SiO2 in P3121, neutral O vacancy, 27-atom cell | DFT-LDA | average nearest-neighbor outward relaxation at the defect site: -0.311 angstrom | largest host-atom relaxation distance: 0.669 angstrom
monoclinic Ca₂AuN in P2₁/m, No. 11, C_N center, 1 of 8 replaced | MACE-MPA-0 (machine-learned potential) | substitution energy E_sub: 3.40 eV
hexagonal ordered TiTe₀.₂₅S₀.₇₅ in P6̄m2, No. 187 | PET-MAD-S 1.6 (machine-learned potential) | Voigt–Reuss–Hill shear modulus: 65.44 GPa | E_VRH: 165.4 GPa | elastic stiffness coefficient c11: 165.4 GPa | elastic stiffness coefficient c12: 58.01 GPa | elastic stiffness coefficient c13: 112.2 GPa | elastic stiffness coefficient c33: 198.2 GPa
tetragonal MgVPBr in P4/mmm, No. 123 | DFT (PBE) | largest on-site spin moment: 2.562 μ_B
trigonal ordered Sn₀.₅Ge₀.₂₅Si₀.₂₅ in P3m1, No. 156, Sb_Si center (next to 4 Sn), 1 of 8 replaced | DFT-LDA | N(E) within ~0.4 eV of E_F: 0.180 states/eV per atom
orthorhombic Mo₂Fe in Fmmm, No. 69, (001) slab, film thickness 19.3 Å | DFT (PBE) | magnetic moment per atom: 0.75 μB/atom
monoclinic ordered Ga₀.₈Al₀.₂As in Cm, No. 8, (010) slab, film thickness 8.2 Å | AM05 | ionization potential: 4.94 eV
β-Si3N4 in P63/m, (0001) surface, 7.3 Å film | DFT-LDA | electron affinity (EA): 4.17 eV [measured: Si3N4 (amorphous): electron affinity = 2.1 eV]
GdCo3Ni2 in P6/mmm | PET-OMat-S (machine-learned potential) | formation energy: -0.16 eV atom⁻¹
GdSc2InO6 in P-3m1 | MACE-MPA-0 (machine-learned potential) (remark: doubtful: the cell and its end members may not have kept one structure) | enthalpy of mixing ΔH_mix from the P3̄m1 end members GdScO₃ and ScInO₃: 8.466 meV/atom
orthorhombic RuIr₃O₈ in Cmmm, No. 65 | DFT (PBE) | N(E) within ~0.4 eV of E_F: 0.495 states/eV per atom
monoclinic InScO₃ in C2/m, No. 12, (001) slab, film thickness 6.6 Å | DFT (PBE) | average nearest-neighbor distance: 2.118 angstrom | film thickness (nucleus to nucleus): 4.441 angstrom | smallest interatomic separation: 2.064 angstrom
K3P in P63/mmc | PBE0@PBE | calculated min. direct gap: 1.792 eV
monoclinic Ga₂Al₂N₃As in Cm, No. 8 | DFT (PBE) | lattice parameter a: 12.50 angstrom | cell parameter along the b axis: 3.380 angstrom | lattice parameter c: 5.893 angstrom | crystallographic density D_x: 4.663 g/cm³ | average nearest-neighbor distance: 2.013 angstrom | β (conventional cell): 117.4 deg
tetragonal ordered Sn₀.₅Si₀.₅C in P4̄m2, No. 115 | HSE06@PBE | calculated largest eigenvalue gap in the neighborhood of the Fermi level: 1.883 eV | calculated E_LUMO − E_HOMO: 1.883 eV
orthorhombic CaCu₂Pt₃ in Cmmm, No. 65 | PET-OMAD-S (machine-learned potential) | cell volume per atom: 16.3 Å³ per atom